Simulation summary

With HSE06 ΔSCF on r2SCAN+rVV10 geometries, we obtain for a Cl atom (bonded to Mo; Cl-Mo 2.25 Å; one of 2 alike) of intact adsorbed MoOCl4 on H-terminated Si(100)-(2×1) (one H per dimer atom) (surface coverage 0.85 nm⁻²) (remark: its lab check passed, but had no case like this; partly dissociated, with a bond stretched by over 18%; at best metastable, as a reacted form is lower; a bond of the surface opens; less sure, as electrons probably drifted into a level that the hole pulls down) an E_B(Cl 2p3/2) (adsorbate-free surface E_vac = 0, calibrated to one experimental line) of 203.51 eV.
Calculations on the gas-phase protolysis MoCp2Cl2 + HI → MoCp2ClI + HCl with ωB97X-D3(BJ) yield a Mo–Cl bond distance (reacting bond, first reactant) of 2.44 angstrom, a first-reactant Mayer bond order for the Mo–Cl bond that undergoes reaction of 0.91, a Hirshfeld partial charge on the Mo atom of the first reactant of 0.50 e, a H–I interatomic distance for the bond undergoing reaction in the second reactant of 1.61 angstrom and a Mayer bond order of the reacting H-I bond in the second reactant of 0.99.
Calculations on a Mg-on-Zr substitution paired with a N-on-O substitution (Mg_{Zr}–N_{O}) in monoclinic ZrO2 (charge +2, spin 1/2, on the O site with 3 Zr at a mean 2.09 Å, about C1 symmetry, nucleus: O with 1 N at 1.36 Å and 2 Zr at 2.17 to 2.28 Å, 1.36 Å from the atom with the most spin) with PBEsol on HSE06 geometries yield a ¹⁷O hyperfine coupling (A_xx + A_yy + A_zz)/3 of -4.32 MHz, a ¹⁷O dipolar hyperfine coupling T (A∥ = a_iso + 2T) of -22.8 MHz, a ¹⁷O quadrupole coupling constant of -10.8 MHz and a net spin within the atom's Voronoi cell of 0.137 electrons.
Calculations on the aqueous cleavage of the Si-P bond of SiH2(OH)-PH2 (a cluster model of phosphorus-doped silicon) by water (helped by NH3) (3 added explicit waters, c(etchant) = 1 mol/L, along the associative path) with DLPNO-CCSD(T)/CBS//B3LYP-D4 plus ωB97M-V/SMD solvation (remark: this method missed its lab check) yield a relative Gibbs energy of the post-reaction complex (25 °C, separated reactants as zero) of -51.3 kJ mol⁻¹.
With r2SCAN + T-matrix and Boltzmann transport, we obtain for an interstitial Cr atom (Cr_{i}) in c-BN (neutral, defect concentration 1 × 10²⁰ cm⁻³) (remark: this method missed its lab check; may not be converged in the phonon mesh; rough, as an atom is too loosely held to be harmonic) a lattice thermal conductivity at 300 K with defect scattering from force-constant changes only (defect mass neglected) of 162 W/(m K).
Calculations on oxygen interstitial close to the amorphous Al2O3/amorphous SiO2 interface (0.7 Å from interface 2 in the amorphous SiO2 layer, with 1 Al and 1 Si nearest neighbors at charge +1 versus 1 Al and 1 Si at charge -2) with hybrid DFT (HSE06) (remark: one site in one model; the defect moves or rebonds away from this site; its depth differs with its charge) yield a total spin magnetisation in charge state -2 of 0.00 μ_B, a shortest bond distance from the O atom, to a neighbouring Si, charge state -2 of 1.573 angstrom and an IAO-based partial atomic charge on O at total charge -2 of -0.94 e.
Calculations on MgZnO2 (Pmc2₁) containing 6.6×10²⁰ cm⁻³ Sb dopants on Zn sites (Sb occupancy of 3.12% of the Zn sites) (ordered alloy host, neutral periodic dopants, undoped r2SCAN lattice kept, Wyckoff site symmetry m, no SOC) with LAK on r2SCAN geometries (remark: not checked against measurements; another form is close in energy, and other methods may prefer it) yield an E_F relative to the CB edge (undoped host, rigid bands, equal number of added electrons) of 0.740 eV and a Fermi-level DOS of the undoped crystal in the rigid-band approximation (RBA) at the same electron density n of 1.6e+21 per eV per cm³.
Calculations on the gas-phase reaction WF6(C4H8O) → WF5(C4H8O) + F (thf: tetrahydrofuran) with ωB97M-V//ωB97X-D3(BJ) (remark: not checked against measurements) yield a bond dissociation energy at 0 K of 3.68 eV.
With DFT (r2SCAN), we obtain for an In atom (neighbours O at 2.05, 2.14, 2.20 and 2.42 Å; H at 1.74 Å; nearest metal Ga at 3.24 Å; 1.74 Å from the defect) at an O vacancy with one H 2.1 Å away (charge -1; as H on metal; the missing O was bonded to 2 In and 1 Ga; the metals nearest to the vacant site are Ga at 1.6 Å, In at 2.0 Å, In at 2.2 Å, In at 3.7 Å and Ga at 3.7 Å) in amorphous oxide of In and Ga in the atomic ratio 1:1 (remark: such values missed their lab check, which had only other elements; a learned potential made the glass; it may ionize in a larger cell; metals trap two of the electrons, and in HSE06 such forms are almost never as stable as charge +1) a C_Q(¹¹⁵In) of -435 MHz and an EFG asymmetry parameter η of 0.26.
With ωB97M-V//r2SCAN+rVV10, we obtain for the etch step (*O)3Si(OH) + HF(g) + NH3(g) → (*O)2SiF(OH) + *OH + NH3(g) (HF breaking the Si-O back bond, with NH3 as the proton's relay) on amorphous SiO2 surface with 4.1 OH nm⁻² (site with one Si atom initially bonded to four O atoms (1.59, 1.61, 1.64, 1.65 Å), 1.45 nm² surface cell) (remark: not checked against measurements; one patch of a glass that a learned potential made; one site of one small amorphous model; the surface is metastable, as it has a lower form) an E_rxn, isolated reactants to isolated products of -1.29 eV, a reaction energy ΔE = E(separated products) − E(separated reactants), best site found of -1.39 eV, a final-state energy before desorption, relative to the separated reactants of -2.10 eV and an energy change on desorption of the gaseous product of 0.81 eV.
With DFT (r2SCAN), we obtain for Na interstitial at the perfect 1/3⟨11-20⟩(0001) screw dislocation in ZnO (space group P63mc) (Burgers vector 1/3⟨11-20⟩, line along ⟨11-20⟩, core structure: shuffle set, in the middle of a six-membered ring, one defect per 12.9 Å of line) a d_NN(Na), bulk, q = +1 of 2.15 angstrom and a Löwdin charge of Na in the bulk, charge state +1 of 0.68 e.
Calculations on the 8-formula-unit BaTiO3 perovskite supercell with 3 Nd substituted for Ba and 3 Al for Ti (one SQS supercell relaxed to zero stress, P1 symmetry) with r2SCAN+rVV10 (remark: not checked against measurements) yield a mean bond distance around Al of 1.946 angstrom, a min. Al bond length of 1.909 angstrom, an ECoN(Al) of 6, a maximum deviation of aluminum from its ideal crystallographic position of 0.03 angstrom and a maximum deviation of oxygen from its ideal crystallographic position of 0.18 angstrom.
Calculations on dissociation of adsorbed MoF6 into MoF5* and F* on Si-terminated MoSi2(112) (tetragonal phase) bearing 3.2 N(CH3)2 per nm² (periodic surface cell of 1.24 square nanometres) with RPBE//rev-vdW-DF2 (remark: the saddle is mainly another motion than the bond's breaking) yield an energy barrier for the surface reaction from the adsorbed initial state of 0.84 eV.
Calculations on a C atom (in C2H5Zn; bonded to 3 H and C) of the adsorbed product of the step O-H* + ZnEt2 → O-ZnEt* + C2H6 on amorphous HfO2 surface at a coverage of 6.7 OH per nm² (surface coverage 0.84 nm⁻²) with r2SCAN+rVV10 (remark: one small patch, and a learned potential made the glass; the product may have lower forms) yield a min. C-H bond distance of 1.09 angstrom, a longest C-H bond distance of 1.10 angstrom, a length of the C–C bond of 1.53 angstrom and a perpendicular height above the outermost heavy atom of the adsorbate-free substrate of -0.8 angstrom.
Calculations on the reaction Ru(EtCp)2* → Ru(EtCp)* + (EtCp)* on Ru(10-15) with optB88-vdW//rev-vdW-DF2 (remark: the same calculation in rev-vdW-DF2 missed its lab check; an adsorbate's ring lies on the surface, and has nearly left its metal) yield an energy barrier for the surface reaction from the adsorbed initial state of 0.00 eV.
With RPBE ΔSCF on r2SCAN+rVV10 geometries, we obtain for a surface W atom (bonded to 10 W, and to 3 C of the adsorbate; 0.1 Å above the adsorbate-free surface's top heavy atom) beside intact adsorbed (benzene)(1,3-cyclohexadiene)ruthenium on bare W(110) (coverage 0.88 per nm²) (remark: its lab check passed, but had no case like this; partly dissociated, with a bond stretched by over 18%) a W 4f7/2 core-level binding energy relative to E_F (calibrated against one experimental peak) of 31.29 eV and a W 4f7/2 core-level shift with respect to the substrate line of -0.10 eV.
With r2SCAN+rVV10, we obtain for the band of the antisymmetric deformation of CH3 bonded to O (2 modes per cell) at the reacting site before the step OMe* → H2C=O* + H* (earlier: OMe is adsorbed alone) on bare Mo(110) surface (slab model with a cell area of 1.1 nm²) (remark: such values missed their lab check in r2SCAN+rVV10) a harmonic vibrational frequency (intensity-weighted average) of 1466 1/cm and a harmonic frequency with H replaced by D of 1059 1/cm.
With r2SCAN+rVV10, we obtain for a free-standing (111) slab of polar orthorhombic (Pca21) Hf0.5Zr0.5O2 with 10 cation layers (polar axis [001], Hf planes alternating with Zr planes, adsorbed F⁻ (positive face) and F on O sites (negative face), each at a coverage of 1 per 45 Å²) (remark: not checked against measurements) an avg. F bond length (F CN = 2, negative polar face) of 2.17 angstrom, a mean Bader charge on F atoms coordinated to 2 cations on the negatively poled surface of -0.78 e, an avg. O bond length (O CN = 2, negative polar face) of 1.99 angstrom, a mean Bader charge on O atoms coordinated to 2 cations on the negatively poled surface of -1.26 e, an avg. O bond length (O CN = 3, negative polar face) of 2.15 angstrom and a mean Bader charge on O atoms coordinated to 3 cations on the negatively poled surface of -1.33 e.
With rev-vdW-DF2, we obtain for tmeda adsorbed on Co/Si-terminated CoSi2(110) (tmeda: tetramethylethylenediamine) (remark: this method missed its lab check on binding energies) an adsorption free energy in the harmonic approximation at 200 °C and 10 Pa of 0.08 eV, an adsorption free energy in the harmonic approximation at 300 °C and 10 Pa of 0.39 eV and an adsorption free energy in the harmonic approximation at 400 °C and 10 Pa of 0.69 eV.
Calculations on the reaction Zr(NMe2)2* + F* + Ga(NMe2)3(g) → Zr(NMe2)3* + GaF(NMe2)2(g) at a top Zr atom (originally bonded to 6 F) on β-ZrF4(-111) surface (in-plane supercell area: 1.80 nm2) with r2SCAN+rVV10 (remark: not checked against measurements; a state may be metastable) yield an energy of reaction for ligand uptake of 0.70 eV.
Calculations on Al on C's site in 4H-SiC (space group P63mc) (on the quasi-cubic site of C, net spin 2 μB at charge +3 and 1 μB at charge +2) with hybrid DFT (HSE06) (remark: the spin is unsure; the same atoms are lower as another defect) yield a transition level ε(3+/2+) measured from the VBM of 0.65 eV and a transition level ε(3+/2+) measured down from the CBM of 2.49 eV.
With rev-vdW-DF2, we obtain for the band of the O-H stretch of hydrogen-bonded OH bonded to two Al and Hf (2 modes per cell) at the reacting site before the step O-H* + O-Hf(OH)3* → (O)2Hf(OH)2* + H2O (earlier: HfCl4 binds at O-H and loses Cl as HCl, then H2O replaces the grafted group's Cl with OH, releasing HCl (three times)) on α-Al2O3(0001) (hydroxylated, bridging OH: 15.3 nm⁻²) (slab model with a cell area of 1.4 nm²) a ⟨d⟩ of the stretching bonds of 0.995 angstrom.
Calculations on the aqueous conversion of [TeO(C6H5O7)(OH)3]²⁻ (octahedral, singlet, ligand bound by 1 alcohol O and 1 carboxyl O, protonated at carboxyl O) to [TeO(C6H4O7)(OH)2]²⁻ (octahedral, singlet, ligand bound by 1 alcohol O and 2 carboxyl O) (balanced by liquid water; ligand, in any protonation state: citrate) with PBE0-D3(BJ)/SMD//B3LYP-D4 with no outer waters (remark: not checked against measurements) yield a ΔG⦵ at 25 °C of 9.9 kJ mol⁻¹.
With r2SCAN on r2SCAN+rVV10 geometries, we obtain for the reaction Hf-N + H2 → Hf-H + H-N of one molecule with one Hf-N bond in amorphous Hf2Si2O5N2 network (reaction at Hf having 3 Hf–O and 4 Hf–N bonds, cleaving a representative 2.22 Å bond to N that is 4-fold coordinated by Hf at 94°, 112° and 113° to the cleaved bond) (remark: barely checked against measurements; a learned potential made the glass; other bonds change too; probably about 0.2 eV too low, to judge by coupled cluster on molecules; the search is unsure in glasses with a metal; the attacked bond doesn't fully break; includes a lasting rearrangement of the glass) a saddle-point energy (isolated molecule + pristine glass taken as zero) of 1.77 eV.